one-shot HSE06 on r2SCAN+rVV10 orbitals and geometries run on a free-standing (001) film of 6 cation layers cut from polar orthorhombic (Pca21) Hf0.5Zr0.5O2, polar axis c, Hf and Zr in alternate planes, with 1 × (O²⁻ added on the positive face and O²⁻ taken off on the negative face) per 26 Å² cell, faces named by its polarization as cut (remark: not checked against measurements; the film left that phase as it relaxed, and what it became depends on the search; the k-mesh can miss a band edge) finished: IE (positive polar face) = 8.09 eV, E_vac − E_VBM at the negative polar surface = 8.10 eV, electron affinity E_vac − E_C on the side with positive bound polarization charge = 2.77 eV, electron affinity of the negative polar surface = 2.77 eV, computed VBM–CBM gap (counting any surface states) = 5.33 eV